DFT results

diffusion of the N self-interstitial along the Σ9 (221)[1-10] symmetric tilt grain boundary in rock-salt TiN was studied in PBEsol (remark: not checked against measurements), where its migration energy along [1-10] equals 2.83 eV, its migration energy along [11-4] equals 3.13 eV, its lowest activation energy for migration along the boundary minus that in the bulk equals 2.06 eV and its migration barrier in the easiest direction minus the bulk's, plus the segregation energy equals -2.92 eV.
K diffusion via vacancies in Ni$_2$Al$_3$ in P-3m1 (on Al's site, paired with a vacancy of Al) was studied in r2SCAN (remark: not checked against measurements; an upper bound; activation energies built on it missed their lab check), where its E$_m$ in the (001) plane equals 3.70 eV and its upper bound on the 3D migration barrier equals 4.37 eV.
Within RPBE, diffusion of the pair of substitutional Cu and a vacancy on Rh sites along the Σ3 (112)[1-10] symmetric tilt grain boundary in CsCl-type RhAl (remark: not checked against measurements) is found to have a migration energy along [1-10] of 3.02 eV.
Within HSE06, P-vacancy-assisted migration of P-site N in zincblende indium monophosphide (path: the lowest for long-range travel, charge -1) is found to have a migration barrier E$_m$ of 2.04 eV.
Be diffusing interstitially in hafnium(III) nitride (HfN) in Fm-3m was studied in optB86b-vdW on r2SCAN geometries (remark: not checked against measurements), where its E$_m$ (3D) equals 1.43 eV, its transition-state solution energy of Be, highest saddle, vs. elemental bulk Be equals 6.51 eV, its true interstitial energy above the ground-state configuration on a host lattice site equals 0.07 eV and its activation energy for migration as a true interstitial, with no stop on a host atom's site equals 1.35 eV.
Within r2SCAN, diffusion of the O self-interstitial along the (110) twin boundary in monoclinic HfO2 (charge -2) (remark: this method missed its lab check; no finite-size charge correction) is found to have a migration energy along [001] of 0.48 eV, an E$_a$ for in-plane migration perpendicular to [001] of 0.92 eV and a lowest activation energy for migration along the boundary minus that in the bulk of 0.26 eV.
Hf diffusion via vacancies in tantalum(IV) carbide (TaC) in Fm-3m (on Ta's site, paired with a vacancy of Ta) was studied in optB86b-vdW on r2SCAN geometries (remark: not checked against measurements; activation energies built on it missed their lab check), where its E$_m$ (3D) equals 5.55 eV and its maximum saddle-point energy of the dopant-moving jumps, with the lowest dopant–vacancy pair as zero equals 5.55 eV.
Within r2SCAN, diffusion of the substitutional Ag–Ru-vacancy pair along the Σ3 (112)[1-10] STGB of CsCl-type RuAl (remark: not checked against measurements; a path might leave an antisite behind) is found to have a migration energy along [11-1] of 3.21 eV, a lowest activation energy for migration along the boundary minus that in the bulk of 0.27 eV and a migration barrier in the easiest direction minus the bulk's, plus the segregation energy of -0.39 eV.
Within optB86b-vdW on r2SCAN geometries, Cr migration by the interstitial mechanism in ZrN in Fm-3m (remark: not checked against measurements) is found to have an E$_m$ (3D) of 0.62 eV and a transition-state solution energy of Cr, highest saddle, vs. elemental bulk Cr of 7.97 eV.
Within PBEsol on r2SCAN geometries, Li migration by the interstitial mechanism in MoP in P-6m2 (remark: not checked against measurements) is found to have a migration energy along [001] of 2.20 eV, an upper bound on the 3D migration barrier of 3.20 eV and a transition-state solution energy of Li, highest saddle, vs. elemental bulk Li of 4.05 eV.
Au migration by the vacancy mechanism in RuTi in Pm-3m (on Ti's site, paired with a vacancy of Ti) was studied in r2SCAN (remark: not checked against measurements; an upper bound; activation energies built on it missed their lab check), where its E$_m$ (3D) equals 2.55 eV and its maximum saddle-point energy of the dopant-moving jumps, with the lowest dopant–vacancy pair as zero equals 2.50 eV.
diffusion of the interstitial F in bulk C11b WSi2 was studied in PBEsol (remark: not checked against measurements), where its migration activation energy equals 0.30 eV.